formula  symmetry  case  theory  E_surf [J/m²]
W₄Ir₅Zn (110)  P4/mmm  7.8 Å thick film  r2SCAN  3.43